Computed values

crystal & space group & case & method & remark & result \\
\hline
corundum (aluminum(III) oxide) & - & substitutional Ca on the Al site, charge -1, atom: O with 3 Al at 1.79 to 1.91 Å and 1 Ca at 2.08 Å, 2.1 Å from the defect & r2SCAN & - & QTAIM atomic charge of O in the ground state -1.62 e; change in O Bader charge relative to the perfect crystal 0.05 e \\
monoclinic HfO2 & P21/c & Si on Hf's site next to a vacancy of O, charge +2, on the O site with 3 Hf at 2.04 to 2.14 Å and the O site with 4 Hf at 2.14 to 2.25 Å & r2SCAN & - & O Bader charge averaged over 3 atoms located 3.5 Å from the center of the defect -1.30 e; Bader charge of one Hf atom 4.7 Å from the defect center 2.67 e; Bader charge of one O atom 4.8 Å from the defect center -1.32 e \\
(0001) face of low quartz (α-SiO$_{2}$), terminated by geminal silanols at 9.7 per nm² & - & surface O atom (bonded to Si, and to Zr of the adsorbate; accepting an H bond from O; 0.3 Å above the adsorbate-free surface's top heavy atom) beside reacted Zr(NMe2)4 (turned into C8H25N4Zr (with H from the slab, on O)), coverage 0.70 × 10¹⁴ cm⁻² & r2SCAN on r2SCAN+rVV10 geometries & other products may be lower & Q$_{Bader}$ of O (ground state) -1.53 e; Bader atomic charge q(O) in the core-hole final state, hole charge counted -0.87 e \\
monoclinic zirconium(IV) oxide & - & O interstitial, charge 0, on the O site with 3 Zr at 2.05 to 2.16 Å, atom: O with 1 O at 1.48 Å and 3 Zr at 2.17 to 2.30 Å, bonded to the defect's own O & r2SCAN & - & QTAIM atomic charge of O in the ground state -0.71 e; change in O Bader charge relative to the perfect crystal 0.59 e \\
InGaZnO4 & P2/m & F on O's site next to Mg on Zn's site, Ga and Zn ordered in rows, charge +1, on the O site with 1 Zn at 1.98 Å and 3 In at 2.15 to 2.17 Å & r2SCAN & - & O Bader charge averaged over 2 atoms located 3.7 Å from the center of the defect -1.29 e; Ga Bader charge averaged over 2 atoms located 3.9 Å from the center of the defect 1.92 e; Bader charge of one Zn atom 3.9 Å from the defect center 1.32 e \\